DFT results

At the RPA@r2SCAN level, ordered NbS0.5Se0.5Te (P3m1) (P3m1 configuration, 31% heteroatomic pairs) shows a total energy with respect to the P3m1 configuration with 8% unlike-atom pairs of -2.030 meV atom⁻¹.